DFT results

crystal  space group  method  remark  E_f [eV/atom]
SnMg2GeN4  Pc  r2SCAN  doubtful: two programs disagree under PBEsol  -0.61
In2CaSe4  Fd-3m  r2SCAN  -  -1.06
Ag4PdY  F-43m  HSE06  -  -0.26
Rb3OI  Pm-3m  N12  -  -1.10
Sn3Fe6TiHf2  Immm  LDA  doubtful: it includes the strain energy of another functional's geometry  -0.39
lanthanum fluoride sulfide  P4/nmm  PBEsol+D3(BJ)  -  -3.26
Sn2Rh  I4/mcm  MACE-MPA-0 (machine-learned potential)  -  -0.42
Ru2LaAs2  I4/mmm  PBEsol  -  -0.78
Ru3Hf3BP2  P-62m  TM  doubtful: it includes the strain energy of another functional's geometry  -1.07
CdBeSSe  Pmm2  r2SCAN+rVV10  -  -0.85
Ag2RhTi  I4/mmm  r2SCAN  -  -0.20
TaBa2NO3  Cmcm  OFR2  -  -2.65
GaAl4N5  Imm2  WC  doubtful: it includes the strain energy of another functional's geometry  -1.45
Ca2LaSe3  Immm  HSE06  -  -2.15
CuPd2Zn  Fm-3m  AM05  -  -0.40
VMoS4  P2/m  HSE06+D3(BJ)  -  -0.88
Si5GeP6  Cm  HSE06+D3(BJ)  -  -0.13
CsBeBr3  C2/m  optPBE-vdW  -  -1.69
Sc3AsSe3Te3  R3m  BEEF-vdW  -  -1.11
ZnLiZrHf  P4mm  LDA  doubtful: it includes the strain energy of another functional's geometry  0.06
In2ScBa  P4/mmm  PET-OMAD-S (machine-learned potential)  -  -0.43
NbBiBa2O6  C2/m  MACE-MPA-0+D3(BJ) (machine-learned potential)  -  -2.66
In2Al2PAs3  P-4m2  HSE06  -  -0.48
InAl3B2P6  P3m1  PBEsol  -  -0.18